Simulation summary

Cu4Ac4O4SeS3 [I4mm] by r2SCAN → mean electron mass 0.36 electron masses
Cu2In2SeS3 [C2] by r2SCAN+D3(BJ) → mean electron mass 0.07 electron masses
Ga5PAs3Sb [Imm2] by SCAN+rVV10 → mean electron mass 0.04 electron masses
SnO [Pca21] by HISS → mean electron mass 0.46 electron masses
Au2SiO3 [Cc] by r2SCAN → mean electron mass 0.89 electron masses
Bi3ScSe6 [P21/m] by SOGGA → mean electron mass 0.26 electron masses
Ga2SeS4 [I4/m] by HLE17 → mean electron mass 0.50 electron masses
ordered P2Se0.5S2.5 [P1] by rev-vdW-DF2 (remark: doubtful: it relaxed to a cell whose proportions differ from the given one's by over 8%) → mean electron mass 1.31 electron masses
ordered InP0.5Sb0.5 [Cm] by HSE06 → mean electron mass 0.04 electron masses
Hg2SiTe4 [I-42m] by r2SCAN+rVV10+SOC → mean electron mass 0.11 electron masses
BSe [Fmm2], atomically thin sheet, 4-layer slab by r2SCAN+D3(BJ) (remark: doubtful) → mean electron mass 0.31 electron masses
PdKH [Cmcm] by PBEsol → mean electron mass 0.47 electron masses